Calculated properties

With PBEsol on HSE06 geometries, we obtain for the C–Be complex ($\mathrm{C_{N}}$–$\mathrm{Be_{B}}$) in h-BN (P6$_{3}$/mmc, No. 194) (in the 0 charge state with spin 1, roughly C_2v point symmetry, at the measured lattice) (remark: the ground state is unsure) a total spin population on the B atoms of 0.20 electrons, a total spin population on the Be atoms of 0.17 electrons, a total spin population on the C atoms of 1.11 electrons and a total spin population on the N atoms of 0.52 electrons.